DFT results

[LAK] InBPAs [Pmm2]: volume = 20 Å³/atom
[r2SCAN meta-GGA] Sc2SiGeO7 [Cm]: volume = 12 Å³/atom
[DFT-LDA] GeSi7 [R3]: volume = 18 Å³/atom
[WC] Pd6AgAu3Sb2 [Cm]: volume = 17 Å³/atom